We ran TASK on ScTiSbO6 in P312 and found that its calculated Eg^dir − Eg (TASK) is 0.11 eV.

We ran r²SCAN on the (211) surface of LaFeC2 in Amm2 and found that its specific surface energy is 1.53 J/m2.

When Hf2TaO2N3 in Cmcm, No. 63 is calculated with r²SCAN, the cell volume per atom is 13.5 Å3/atom.

When Ca2SiSe4 in Pnma, No. 62 is calculated with HSEsol, of the electrons alone, at long wavelengths, the refractive index anisotropy (Δn) is 0.089 and the refractive index n is 2.154.

We ran r²SCAN+D4 on a Bi2As2O5S(1-20) slab in P-1, No. 2 and found that its specific surface energy is 0.47 J/m2.

We ran r²SCAN on AcZn2 in Imma, No. 74 and found that its cell volume per atom is 24.3 Å3/atom.

We ran anisotropic Eliashberg theory in r²SCAN on ordered Tc2Ge0.5Si0.5 in P4/mmm, No. 123 and found that its anisotropic Migdal–Eliashberg critical temperature Tc calculated with r²SCAN is 1.4 K.

We ran r²SCAN+rVV10 on Cs2RbAg2GaS4 in P21/c and found that its net magnetic moment μ is 0.00 μ_B/atom.